DFT results

rVV10 gives the point defect V_{Cl}^{0} (site 2 of 3) in monoclinic Cl4Ta in C2/m, No. 12 (40-atom cell) (remark: doubtful: the moment doesn't fit the electron count, so bands are partly filled on this k-mesh) a cell spin magnetic moment of 0.859 μB and a largest on-site spin moment of 0.096 μB. r²SCAN predicts that the orthorhombic FeO5Ti2 (001) surface in Cmcm, No. 63 (5.0 Å film) has a largest on-site spin moment of 3.504 μB. rVV10 predicts that a free-standing 2D crystal of monoclinic S4Sb6Se2Te3 in Cm, No. 8 (2 layers) has a me* of 0.12 mₑ. PBEsol predicts that the monoclinic Si (110) surface in C2/m, No. 12 (10.8 Å film, hydrogen-capped) has an EA of 3.54 eV. LDA predicts that rhombohedral CSi7Sn2 in R3m, No. 160 has an average DOS within approximately ±0.2 eV of the Fermi level of 0.099 states/eV per atom. PET-OMat-S (machine-learned potential) gives P substituting for Ge (site 5 of 5) in Ge5Si3C6 in Cm (1 in 20) an energy of substitution of -0.02 eV. r2SCAN+D3(BJ)-ATM predicts that the tetragonal GaIn4P5 (100) surface in I-4, No. 82 (18.3 Å film) has an EA of 3.42 eV. rMS-RPBEl predicts that the (100) surface of ScTaO4 in Pmn21 (5.9 Å film) has a calculated Eg (direct) of 4.464 eV. mBEEF predicts that orthorhombic AuKSe in Cmcm, No. 63 has a calculated widest gap in the density of states around EF of 2.424 eV and a calculated energy gap between occupied and unoccupied states of 2.424 eV. Experiment gives bulk NiO4W (wolframite, P2/c) a band gap of 2.97 eV. PBEsol+DMFT predicts that the wolframite NiO4W (010) surface (5.6 Å film) (remark: not the ground state) has a calculated band gap of 3.75 eV. SevenNet-0 (machine-learned potential) predicts that cubic AlInPd6 in Fm-3m, No. 225 has a bulk elastic modulus of 160 GPa. r²SCAN predicts that the point defect Zr_{La} in cubic Ag4LaZn in F-43m, No. 216 (1 in 4) (remark: doubtful: it includes the strain energy of another functional's geometry) has an energy of substitution of 1.70 eV. r2SCAN+SOC gives Ba substituting for Lu in LuH3 in P-3c1 (1 in 6) an energy of substitution of 3.93 eV. r²SCAN predicts that SrCuZn in P-62m has a lattice parameter a of 7.560 angstrom, a lattice parameter c of 4.048 angstrom, a D_calc of 5.383 g/cm^3, an average nearest-neighbor distance of 2.857 angstrom and an average distance from Cu to its 9 nearest neighbors of 2.960 angstrom. HSE12s predicts that the imiterite Ag2HgS2 (010) surface (11.8 Å film) (remark: doubtful: it includes the strain energy of another functional's geometry) has a surface energy of 0.40 J m-2. LDA predicts that monoclinic AsSSe2Tl3 in Cm, No. 8 has a maximum zone-centre phonon frequency ω_max of the modelled cell of 332.8 cm^-1. LDA predicts that the (110) surface of CoB in I41/amd (6.2 Å film) (remark: doubtful: it includes the strain energy of another functional's geometry) has a surface energy of 2.80 J m-2. r²SCAN gives the (010) surface of Ag2In in Pnma (6.3 Å film) a surface energy of 0.82 J m-2. r²SCAN gives hexagonal BaBi3Ti in P63/mmc, No. 194 an average DOS within approximately ±0.2 eV of the Fermi level of 0.521 states/eV per atom. HSE06 predicts that the hexagonal AsSbY2 (11-20) surface in P63/mmc, No. 194 (4.2 Å film) has a calculated band gap of 1.46 eV. HISS gives the point defect Ti_{Ta} (next to 7 Al, 5 Cu, 1 Ta and 3 W) in monoclinic Al4Cu4Ta3W in Cm, No. 8 (1 in 9) an average DOS within approximately ±0.4 eV of the Fermi level of 0.286 states/eV per atom. PBEsol+DMFT predicts that the monoclinic F8NiY2 (001) surface in C2/m, No. 12 (8.6 Å film) has a largest screened d-shell local moment in the paramagnetic phase of 1.935 μB and a largest unscreened (instantaneous) d-shell local moment of 1.952 μB. MS1 gives the point defect V_{In}^{0} (site 3 of 4) in trigonal Ga2In4SSe5 in P3m1, No. 156 (36-atom cell, from the pure elements) (remark: doubtful: it includes the strain energy of another functional's geometry) a ΔEf of 2.45 eV. r2SCAN+D3(BJ)+SOC gives rhombohedral C4Hf2MoNb in R3m, No. 160 an average DOS within approximately ±0.2 eV of the Fermi level of 0.300 states/eV per atom.